First-principles data

Calculations on a Zn atom (neighbours O at 1.93, 1.95, 1.97 and 2.11 Å; nearest metal Ga at 2.87 Å; 2.52 Å from the defect) at interstitial H (charge +1; as a hydroxyl; nearest metals Zn at 2.5 Å, Zn at 2.5 Å, In at 2.6 Å, In at 2.8 Å and In at 3.1 Å) in amorphous InGaZnO4 with HSE06 on r2SCAN geometries (remark: such values missed their lab check; a learned potential made the glass; includes a lasting rearrangement of the glass; the sign means little, as η is near 1) yield a quadrupole coupling C_Q of ⁶⁷Zn of 20.8 MHz and a field-gradient asymmetry η of 0.90.